Calculations on tetrakis(tert-butoxo)hafnium adsorbed on TiN(111) terminated by a full O overlayer where the next N plane would sit, with one H per three O (1.62 nm² periodic slab, gas held at 10 Pa) with transition-state theory on rev-vdW-DF2//r2SCAN+rVV10 (remark: not checked against measurements; a lower, reacted state exists) yield a log10 θ_mol,eq (fractional, non-reactive) at 250 °C of -10.4.